Computed values

Formula & System & Method & Remark & Migration barrier over 10 Å from the lowest-energy site [eV] \\
\hline
interstitially incorporated Ir in H-containing amorphous SiBCN (8% H) & charge 0, mean over cells & r²SCAN+rVV10 on r²SCAN geometries & not checked against measurements; the glass is a bond-switching model; the guest binds to a flaw of the glass in some cells; charge or spin leaves the guest in some cells; an electronic state is unsure; may be too low, as a lower state was found; a lower path may be missing & 4.86 \\